Calculated properties

Q: What does scalar-relativistic r²SCAN give for a single gas-phase pair of neutral Li and Au atoms (lowest electronic state found, head-on collision, vs. center-of-mass energy) (remark: not checked against measurements)?
A: The apsis of the collision at 1000 eV is 0.3582 Å and the apsis of the collision at 3000 eV is 0.2239 Å.

Task: estimate the scalar-relativistic PBE0 result for an isolated pair of neutral Mo and Ba atoms (lowest electronic state found, head-on collision, by centre-of-mass energy) (remark: not checked against measurements).
Answer: apsis of the collision at 1000 eV 0.713 Å and apsis of the collision at 3000 eV 0.513 Å